Computed values

Compound  Symmetry  Case  Method  Remark  Result
SrSiAs2  I-42d  -  r²SCAN-L  -  effective mass of electrons 0.41 m₀
NbRu3  I4/mmm  (100) facet, slab thickness = 7.7 Å  SOGGA  doubtful: it includes the strain energy of another functional's geometry  surface energy σ 3.21 J m⁻²